Computed values

crystal  symmetry  system  method  result
hafnon (HfO4Si)  -  pair made of a La dopant on a Hf site and a B dopant on a Si site (La_Hf–B_Si), charge -1, Cs symmetry, atom: the defect's B, with 4 O as neighbours  DFT-r2SCAN  on-site IFC along the stiffest principal axis (rest of the lattice fixed) 30.6 eV/Å²; middle eigenvalue of the on-site force-constant matrix with all other atoms held fixed 25.5 eV/Å²; smallest eigenvalue of the on-site force-constant matrix with all other atoms held fixed 18.2 eV/Å²
wurtzite GaN  P63mc  Be on Ga's site next to P on N's site, charge 0, Cs symmetry, atom: the defect's Be, with 3 N and 1 P as neighbours  DFT-r2SCAN  on-site IFC along the stiffest principal axis (rest of the lattice fixed) 11.7 eV/Å²; middle eigenvalue of the on-site force-constant matrix with all other atoms held fixed 11.3 eV/Å²; smallest eigenvalue of the on-site force-constant matrix with all other atoms held fixed 9.93 eV/Å²
diamond-cubic Ge  Fd-3m, cubic  pair made of Si on a lattice site and N on a lattice site (Si_Ge–N_Ge), at the measured lattice, charge -1, Cs symmetry, atom: the defect's N, with 1 Si and 2 Ge as neighbours  DFT-r2SCAN  on-site IFC along the stiffest principal axis (rest of the lattice fixed) 20.1 eV/Å²; middle eigenvalue of the on-site force-constant matrix with all other atoms held fixed 11.8 eV/Å²; smallest eigenvalue of the on-site force-constant matrix with all other atoms held fixed 2.75 eV/Å²
monoclinic GaInO4Zn  P2/m, monoclinic  Li dopant on a Zn site (Li_Zn), Ga and Zn ordered in rows, charge -1, Cs symmetry, atom: the defect's Li, with 4 O as neighbours  DFT-r2SCAN  on-site IFC along the stiffest principal axis (rest of the lattice fixed) 5.03 eV/Å²; middle eigenvalue of the on-site force-constant matrix with all other atoms held fixed 4.74 eV/Å²; smallest eigenvalue of the on-site force-constant matrix with all other atoms held fixed 3.92 eV/Å²
zircon (O4SiZr)  -  pair made of a Zr-site vacancy and a P dopant on a Si site (V_Zr–P_Si), charge -1, C1 symmetry, atom: the defect's O, with 1 O, 1 Si and 1 Zr as neighbours  DFT-r2SCAN  on-site IFC along the stiffest principal axis (rest of the lattice fixed) 28.5 eV/Å²; middle eigenvalue of the on-site force-constant matrix with all other atoms held fixed 21.9 eV/Å²; smallest eigenvalue of the on-site force-constant matrix with all other atoms held fixed 5.90 eV/Å²
2H-MoS2  P63/mmc, hexagonal  pair made of H at an interstitial site and a Se dopant on a S site (H_i–Se_S), 2H polytype, at the measured lattice, charge +1, C3v symmetry, atom: the defect's H, with 1 S as neighbours  DFT-r2SCAN  on-site IFC along the stiffest principal axis (rest of the lattice fixed) 21.7 eV/Å²; middle eigenvalue of the on-site force-constant matrix with all other atoms held fixed 0.90 eV/Å²; smallest eigenvalue of the on-site force-constant matrix with all other atoms held fixed 0.86 eV/Å²; harmonic ZPE(H) − ZPE(D) 60 meV
monoclinic Ga2O3  -  pair made of H at an interstitial site and a Ti dopant on a Ga site (H_i–Ti_Ga), charge +1, at a 6-fold site of Ga, C1 symmetry, atom: the defect's H, with 1 O as neighbours  DFT-r2SCAN  on-site IFC along the stiffest principal axis (rest of the lattice fixed) 39.9 eV/Å²; middle eigenvalue of the on-site force-constant matrix with all other atoms held fixed 4.51 eV/Å²; smallest eigenvalue of the on-site force-constant matrix with all other atoms held fixed 1.65 eV/Å²; harmonic ZPE(H) − ZPE(D) 89 meV
w-AlN  -  pair made of H at an interstitial site and a Mg dopant on an Al site (H_i–Mg_Al), charge 0, Cs symmetry, atom: the defect's H, with 1 N as neighbours  DFT-r2SCAN  on-site IFC along the stiffest principal axis (rest of the lattice fixed) 36.6 eV/Å²; middle eigenvalue of the on-site force-constant matrix with all other atoms held fixed 3.48 eV/Å²; smallest eigenvalue of the on-site force-constant matrix with all other atoms held fixed 3.38 eV/Å²; harmonic ZPE(H) − ZPE(D) 89 meV
4H-CSi  -  pair made of F at an interstitial site and a B dopant on a C site (F_i–B_C), 4H polytype, charge +4, Cs symmetry, atom: the defect's F, with 2 Si as neighbours  DFT-r2SCAN  on-site IFC along the stiffest principal axis (rest of the lattice fixed) 15.1 eV/Å²; middle eigenvalue of the on-site force-constant matrix with all other atoms held fixed 5.15 eV/Å²; smallest eigenvalue of the on-site force-constant matrix with all other atoms held fixed 4.66 eV/Å²
wurtzite BeO  P63mc  F on O's site next to interstitial H, charge -2, Cs symmetry, atom: the defect's F, with 3 Be as neighbours  DFT-r2SCAN  on-site IFC along the stiffest principal axis (rest of the lattice fixed) 35.9 eV/Å²; middle eigenvalue of the on-site force-constant matrix with all other atoms held fixed 7.51 eV/Å²; smallest eigenvalue of the on-site force-constant matrix with all other atoms held fixed 4.51 eV/Å²
monoclinic HfO2  P21/c  Si on Hf's site next to interstitial Cu, charge +2, C1 symmetry, atom: the defect's Si, with 5 O and 1 Cu as neighbours  DFT-r2SCAN  on-site IFC along the stiffest principal axis (rest of the lattice fixed) 35.7 eV/Å²; middle eigenvalue of the on-site force-constant matrix with all other atoms held fixed 29.5 eV/Å²; smallest eigenvalue of the on-site force-constant matrix with all other atoms held fixed 19.3 eV/Å²
cubic Y2O3  Ia-3  Ca on Y's site next to N on O's site, charge +3, C1 symmetry, atom: the defect's N, with 2 O, 1 Ca and 3 Y as neighbours  DFT-r2SCAN  on-site IFC along the stiffest principal axis (rest of the lattice fixed) 38.7 eV/Å²; middle eigenvalue of the on-site force-constant matrix with all other atoms held fixed 25.8 eV/Å²; smallest eigenvalue of the on-site force-constant matrix with all other atoms held fixed 2.16 eV/Å²
zinc-blende AlAs  F-43m  C on As's site next to interstitial H, charge 0, C3v symmetry, atom: the defect's C, with 1 H and 3 Al as neighbours  DFT-r2SCAN  on-site IFC along the stiffest principal axis (rest of the lattice fixed) 29.5 eV/Å²; middle eigenvalue of the on-site force-constant matrix with all other atoms held fixed 15.7 eV/Å²; smallest eigenvalue of the on-site force-constant matrix with all other atoms held fixed 15.7 eV/Å²
h-BN  P63/mmc  Al on B's site next to N on B's site, at the measured lattice, charge +2, C1 symmetry, atom: the defect's N, with 3 N as neighbours  DFT-r2SCAN  on-site IFC along the stiffest principal axis (rest of the lattice fixed) 69.7 eV/Å²; middle eigenvalue of the on-site force-constant matrix with all other atoms held fixed 57.7 eV/Å²; smallest eigenvalue of the on-site force-constant matrix with all other atoms held fixed 19.3 eV/Å²
monoclinic ZrO2  P21/c  N on O's site next to N on O's site, charge +1, at a 3-fold site of O, C1 symmetry, atom: the other of the defect's two N, with 1 N and 2 Zr as neighbours  DFT-r2SCAN  on-site IFC along the stiffest principal axis (rest of the lattice fixed) 37.0 eV/Å²; middle eigenvalue of the on-site force-constant matrix with all other atoms held fixed 16.3 eV/Å²; smallest eigenvalue of the on-site force-constant matrix with all other atoms held fixed 5.43 eV/Å²
cubic InP  F-43m, cubic  pair made of a N dopant on a P site and a Cd dopant on an In site (N_P–Cd_In), charge -1, C3v symmetry, atom: the defect's N, with 3 In and 1 Cd as neighbours  DFT-r2SCAN  on-site IFC along the stiffest principal axis (rest of the lattice fixed) 11.1 eV/Å²; middle eigenvalue of the on-site force-constant matrix with all other atoms held fixed 11.1 eV/Å²; smallest eigenvalue of the on-site force-constant matrix with all other atoms held fixed 7.48 eV/Å²
α-Al2O3  -  pair made of the O self-interstitial and a Si dopant on an Al site (O_i–Si_Al), charge -1, C1 symmetry, atom: the defect's Si, with 6 O as neighbours  DFT-r2SCAN  on-site IFC along the stiffest principal axis (rest of the lattice fixed) 45.1 eV/Å²; middle eigenvalue of the on-site force-constant matrix with all other atoms held fixed 26.9 eV/Å²; smallest eigenvalue of the on-site force-constant matrix with all other atoms held fixed 22.3 eV/Å²
hexagonal La2O3  -  pair made of a Hf dopant on a La site and an Al dopant on a La site (Hf_La–Al_La), charge +1, C1 but nearly Cs symmetry, atom: the defect's Al, with 4 O as neighbours  DFT-r2SCAN  on-site IFC along the stiffest principal axis (rest of the lattice fixed) 27.5 eV/Å²; middle eigenvalue of the on-site force-constant matrix with all other atoms held fixed 22.8 eV/Å²; smallest eigenvalue of the on-site force-constant matrix with all other atoms held fixed 19.5 eV/Å²
α-quartz GeO2  P3121, trigonal  pair made of H at an interstitial site and an Al dopant on a Ge site (H_i–Al_Ge), charge 0, C1 symmetry, atom: the defect's H, with 1 O as neighbours  DFT-r2SCAN  on-site IFC along the stiffest principal axis (rest of the lattice fixed) 41.3 eV/Å²; middle eigenvalue of the on-site force-constant matrix with all other atoms held fixed 4.87 eV/Å²; smallest eigenvalue of the on-site force-constant matrix with all other atoms held fixed 1.27 eV/Å²; harmonic ZPE(H) − ZPE(D) 89 meV
sinoite (N2OSi2)  -  pair made of a P dopant on a Si site and a P dopant on a Si site (P_Si–P_Si), charge -2, C1 symmetry, atom: the defect's P, with 3 N and 1 O as neighbours  DFT-r2SCAN  on-site IFC along the stiffest principal axis (rest of the lattice fixed) 72.6 eV/Å²; middle eigenvalue of the on-site force-constant matrix with all other atoms held fixed 44.6 eV/Å²; smallest eigenvalue of the on-site force-constant matrix with all other atoms held fixed 37.7 eV/Å²
zincblende Si0.5Ge0.5  -  pair made of O at an interstitial site and a B dopant on a Ge site (O_i–B_Ge), an ordered alloy, charge -1, Cs symmetry, atom: the defect's O, with 1 B and 1 Si as neighbours  DFT-r2SCAN  on-site IFC along the stiffest principal axis (rest of the lattice fixed) 60.7 eV/Å²; middle eigenvalue of the on-site force-constant matrix with all other atoms held fixed 1.84 eV/Å²; smallest eigenvalue of the on-site force-constant matrix with all other atoms held fixed 1.29 eV/Å²
zinc-blende GaP  F-43m  interstitial P, charge 0, Cs symmetry, atom: the defect's P, with 1 P and 1 Ga as neighbours  DFT-r2SCAN  on-site IFC along the stiffest principal axis (rest of the lattice fixed) 21.7 eV/Å²; middle eigenvalue of the on-site force-constant matrix with all other atoms held fixed 10.4 eV/Å²; smallest eigenvalue of the on-site force-constant matrix with all other atoms held fixed 1.84 eV/Å²
zincblende SeZn  -  pair made of an In dopant on a Zn site and an Al dopant on a Zn site (In_Zn–Al_Zn), charge 0, Cs symmetry, atom: the defect's Al, with 4 Se and 1 In as neighbours  DFT-r2SCAN  on-site IFC along the stiffest principal axis (rest of the lattice fixed) 9.37 eV/Å²; middle eigenvalue of the on-site force-constant matrix with all other atoms held fixed 8.90 eV/Å²; smallest eigenvalue of the on-site force-constant matrix with all other atoms held fixed 5.98 eV/Å²
ordered Hf0.5Zr0.5O2  Pc, monoclinic  pair made of a Si dopant on a Hf site and a La dopant on a Zr site (Si_Hf–La_Zr), polar orthorhombic phase, Hf and Zr in alternate (001) planes, charge -1, C1 symmetry, atom: the defect's Si, with 4 O as neighbours  DFT-r2SCAN  on-site IFC along the stiffest principal axis (rest of the lattice fixed) 37.0 eV/Å²; middle eigenvalue of the on-site force-constant matrix with all other atoms held fixed 34.6 eV/Å²; smallest eigenvalue of the on-site force-constant matrix with all other atoms held fixed 29.4 eV/Å²